Computed values

We ran r2SCAN+rVV10 with HSE06 band edges on a ruthenium-on-gallium substitution in gallium(III) antimonide-I and found that its highest stable charge state is 1 e.
When La3Sn7 (space group Cmmm) (r2SCAN structure, axes a < c < b) is calculated with r2SCAN + Boltzmann transport with a constant mean free path (remark: not checked against measurements), the transverse orbital magnetoresistance Δρ/ρ at Bλ = 100 T nm (averaged over three axes) is 7.4 %, the transverse orbital magnetoresistance Δρ/ρ at Bλ = 1000 T nm (averaged over three axes) is 130 %, the longitudinal orbital magnetoresistance Δρ/ρ at Bℓ = 100 T nm, averaged over three axes is 3.6 % and the longitudinal orbital magnetoresistance Δρ/ρ at Bℓ = 1000 T nm, averaged over three axes is 42 %.
When NH₃ adsorbed on the Al/Co-terminated CoAl(110) surface is calculated with detailed balance with unit sticking on r2SCAN+rVV10//rev-vdW-DF2 (remark: the same calculation in rev-vdW-DF2 missed its lab check on binding energies; the slab's lower magnetic state isn't used), the log10(k_des/s⁻¹) at 200 °C is 4.6, the log10(k_des/s⁻¹) at 300 °C is 6.5 and the log10(k_des/s⁻¹) at 400 °C is 7.7.
When a surface Mo atom (bonded to H, 2 O and 10 Mo; 1.1 Å below the adsorbate-free surface's top heavy atom) beside reacted B2H6 (split into B2H5 (on Mo and O) and H (on Mo)) on (110) surface of molybdenum with a 2×1 superstructure of oxygen in threefold hollows at half-monolayer coverage (adsorption density 0.89 nm⁻²) is calculated with r2SCAN ΔSCF on r2SCAN+rVV10 geometries (remark: its lab check passed, but had no case like this; other products may be lower), the Mo 3d5/2 XPS peak position on a Fermi-referenced binding-energy scale calibrated with one measured line is 228.31 eV, the Mo 3d5/2 chemical shift referenced to the substrate's own Mo 3d5/2 line is 0.42 eV, the initial-state contribution to the Mo 3d5/2 core-level shift relative to the substrate peak is 0.51 eV and the final-state contribution to the Mo 3d5/2 core-level shift relative to the substrate peak is -0.09 eV.
When Ti(CH₃C(CH₂)CH₃)F₃* → TiF₃* + CH₃C(CH₂)CH₃* on the Al-terminated γ-TiAl(110) surface is calculated with harmonic transition-state theory on r2SCAN+rVV10//rev-vdW-DF2 (remark: the same calculation in rev-vdW-DF2 missed its lab check on barriers; the slab's lower magnetic state isn't used), the base-10 logarithm of the forward reaction rate constant in s⁻¹ at 200 °C is 2.1, the base-10 logarithm of the forward reaction rate constant in s⁻¹ at 300 °C is 3.9 and the base-10 logarithm of the forward reaction rate constant in s⁻¹ at 400 °C is 5.2.
We ran scalar-relativistic LDA on the Sc–Ti pair (neutral atoms, isolated) (lowest-energy state found, with respect to the isolated atoms) (remark: not checked against measurements) and found that its interaction energy at a separation of 0.5 Å is 912.2 eV, its interaction energy at a separation of 0.6 Å is 531.2 eV, its interaction energy at a separation of 0.7 Å is 299.9 eV, its interaction energy at a separation of 0.8 Å is 172.7 eV, its interaction energy at a separation of 0.9 Å is 107.1 eV and its interaction energy at a separation of 1 Å is 67.53 eV.
We ran DFT (r2SCAN) on an In atom (bonded to 4 O; to 5 O without the defect; 3.16 Å from the defect) at an O vacancy (charge +2; the missing O was bonded to 3 In and 1 Zn; nearest metals In at 2.4 Å, In at 2.6 Å, Zn at 2.8 Å, In at 3.2 Å and Zn at 3.3 Å) in low-density non-crystalline InGaZnO₄ (mass density 5.24 g/cm³) (remark: not checked against measurements; a learned potential made the glass; includes a lasting rearrangement of the glass; without the cell's charged background, about 0.2 eV higher per unit of positive charge; with the core hole its sign may differ) and found that its In 1s binding energy shift without final-state effects, relative to the In average in the defect-free film is 0.36 eV and its initial-state contribution to the In 1s binding energy shift, referenced to the same atom with no defect present is 0.34 eV.
When Fe on Ga's site with added H near the interface of amorphous SiO2 on amorphous InGaZnO4 (model 2) (4.1 Å into the amorphous InGaZnO4 from interface 1) is calculated with HISS (remark: one site in one model; not checked against measurements), the passivation energy with respect to molecular H₂ for E_F at midgap of amorphous InGaZnO₄ (exothermic < 0) is -2.01 eV.